Computed values

Q: What does HSE give for C at an interstitial site near the interface of nitrided SiO2 on 4H-SiC(11-20) (5.3 Å from interface 2 in the amorphous SiO2 layer, with 1 O and 1 Si nearest neighbors at charge +2 versus 1 O and 2 Si at charge -1) (remark: one site in one model; shallow levels aren't counted; includes a wider rearrangement of the stack)?
A: The equilibrium charge state for EF = E_VBM of 4H-SiC is 2 e and the stable charge q for a Fermi energy at the 4H-SiC conduction-band edge is 0.00 e.